{"formula": "dissociative ionization of gaseous CHBr2 into CBr2 + H⁺ + 2 e⁻ by electron impact", "xc": "B2GP-PLYP-D3(BJ)//ωB97X-D3(BJ)", "remark": "not checked against measurements", "reaction threshold energy from thermochemistry at 0 K [eV]": 17.32}
{"formula": "pair of neutral O and Ni atoms in vacuum", "case": "lowest state identified, atoms colliding head-on, vs. initial relative kinetic energy", "xc": "scalar-relativistic PBE0", "remark": "not checked against measurements", "minimum approach distance at an energy of 1000 eV [Å]": 0.3826, "minimum approach distance at an energy of 3000 eV [Å]": 0.2392}
{"formula": "W(001)/o-Hf0.5Zr0.5O2/W(001) capacitor with an excess of 6.0 O/nm²", "case": "W atom (bonded to 2 O at 2.13 to 2.17 Å, 1 Cl at 2.44 Å and 7 W at 2.62 to 3.27 Å; bonded to the added Cl; in the electrode's outer plane that the polarization points towards) at Cl on O's site (1.5 Å into the orthorhombic Hf0.5Zr0.5O2 from the electrode's outer plane that the polarization points towards) in a stack", "xc": "LAK ΔSCF on r2SCAN geometries", "remark": "atoms' shifts narrowly missed their lab check; one small model of the interface; the stack has a lower, rebuilt form; includes a wider rearrangement of the stack", "W 4f7/2 binding energy relative to the Fermi level, calibrated to one measured line [eV]": 31.40, "ΔEB(W 4f) relative to the electrode-interior average without the defect [eV]": 0.37}
{"formula": "V_Ga near the a-HfO2/a-InGa3Zn2O8 interface", "case": "3.0 Å into the a-InGa3Zn2O8 from interface 1", "xc": "TASK", "remark": "one site in one model; a metastable level in HSE06; the glass itself may hold the carrier; includes a wider rearrangement of the stack; the same calculation in HSE06 missed its lab check", "(0/-1) charge transition level above the a-InGa3Zn2O8 VBM [eV]": 1.82}
{"formula": "gas-phase dissociative electron attachment e⁻ + LaCp3 → LaCp2⁻ + Cp", "xc": "PBE0-D3(BJ)//ωB97X-D3(BJ)", "remark": "not checked against measurements; a ground state's spin is unsure", "reaction threshold energy from thermochemistry at 0 K [eV]": 3.61}
{"formula": "amorphous In-Ga-Zn-O (In:Ga:Zn = 2:1:1)", "case": "12 O atoms (those within 4 Å of the defect) at an O vacancy holding one H (charge +1; as H on metal; the missing O was bonded to 1 In, 1 Ga and 1 Zn; nearest metals Ga at 1.8 Å, In at 2.3 Å, Zn at 2.6 Å, Ga at 3.3 Å and Zn at 3.5 Å)", "xc": "r2SCAN", "remark": "not checked against measurements; a learned potential made the glass; without the cell's charged background, about 0.2 eV higher per unit of positive charge", "site-averaged initial-state O 1s CLBE shift relative to the same sites without the defect [eV]": 0.16}
{"formula": "the gas-phase reaction Fe(C4H6)(CO)3 → Fe(C4H6)(CO)2 + CO", "case": "C4H6: butadiene", "xc": "r2SCAN-D4//PBE0-D3(BJ)", "remark": "this method missed its lab check; a ground state's spin is unsure", "bond dissociation energy at 298 K (as an enthalpy) [kJ mol⁻¹]": 216.8}
{"formula": "wurtzite AlN with La on 16.7% of the cation sites", "case": "(0001) film at +3% biaxial strain, one quasi-random Al40La8N48 cell", "xc": "LDA", "remark": "the same calculation in r2SCAN+rVV10 missed its lab check", "ε∞ (E ⊥ c)": 5.60, "ε∞ (E ∥ c)": 5.68}